Computed values

Formula & Space group & Case & Theory & Result \\
\hline
SnSi4C & P3m1 & +0.8% (0001) biaxial strain & PBEsol & cell volume per atom 19 Å3/atom \\
ZnPb2 & I4/mcm & - & PET-OMAD-S (machine-learned potential) & bulk elastic modulus 48 GPa \\